Calculated properties

Calculations on the band of the O-H stretch of weakly hydrogen-bonded OH bonded to Hf and Si (one mode per cell) at the reacting site after the step O-HfCl3* + H2S → O-HfCl2(SH)* + HCl (earlier: HfCl4 binds at O-H and loses Cl as HCl) on SiO2(101) (α-cristobalite, 4.9 single silanols/nm²) (1.6 nm² surface cell) with DFT (PBEsol) (remark: the product may have lower forms) yield a mean length of the stretching bonds of 0.993 Å.